SrLa<sub>2</sub>PbO<sub>6</sub> [#148] by PBEsol+D3 → mean electron mass 0.59 m_e
CaPb2Hf3O9 [Cmmm], at 3 GPa by vdW-DF-cx → mean electron mass 0.56 m_e
Bi<sub>2</sub>TeO<sub>6</sub> [#41] by r2SCAN → mean electron mass 0.49 m_e
C<sub>16</sub>H<sub>28</sub>N<sub>2</sub>O<sub>2</sub>Hg [#5] by r2SCAN+rVV10 → mean electron mass 4.88 m_e
RbAlPH [#186] by HSEsol → mean electron mass 0.41 m_e
GaAl<sub>5</sub>P<sub>4</sub>As<sub>2</sub> [#8] by LDA → mean electron mass 0.24 m_e
Sc<sub>2</sub>GeSe<sub>4</sub> [#1], P1 configuration, 61% heteroatomic pairs by r2SCAN → mean electron mass 1.09 m_e
CH<sub>4</sub>N<sub>2</sub>Se [#113] by rMGGAC (remark: doubtful) → mean electron mass 2.11 m_e
C13H17Br2N5O2Pt [P-1] by HSE06+D3(BJ) (remark: doubtful: the cell isn't fully relaxed) → mean electron mass 4.11 m_e
lanthanum hafnate [#4] by r2SCAN (remark: doubtful: two programs disagree under PBEsol) → mean electron mass 2.70 m_e
C4H11NO2S [Pmn21], +3.38% shear strain between [100] and [001] by rVV10 → mean electron mass 0.99 m_e
Na<sub>2</sub>GaH<sub>5</sub> [#123], cell parameters taken from Na<sub>2</sub>AlH<sub>5</sub> by AM05 → mean electron mass 0.38 m_e